DFT results

Crystal	Case	Theory	Remark	Adsorption energy prior to reaction, negative for binding [eV]	ΔE_rxn from the separated reactants to the product [eV]
clean Si(001)-2×1, calculated in a cell of four dimers	reaction GeH4(g) → GeH3* + H* (dissociative adsorption) at the two atoms of one dimer (bare Si and bare Si), lateral cell area of 1.18 nm²	r2SCAN+rVV10	not checked against measurements	-0.48	-2.37